| compound | space group | case | theory | remark | result | measured |
|---|---|---|---|---|---|---|
| CsH | Pm3̄m, #221 | - | r2SCAN+rVV10 | - | ΔEf -0.30 eV atom⁻¹ | CsH (Fm-3m): formation enthalpy = -56 kJ/mol |
| (100)-oriented spinel ZnCo₂O₄ surface | - | no spin | r²SCAN | - | surface energy γ 3.20 J/m2 | - |
| (2/3 SH + 1/3 SiH₃)/Si(111) | - | - | VASP (PBE) | counted from the hydrogen-terminated face | induced surface stress Δσs -0.669 N/m | - |
| BaAl4 | I4/mmm | (100) surface | r2SCAN+rVV10 | - | surface energy γ 0.96 J/m2 | - |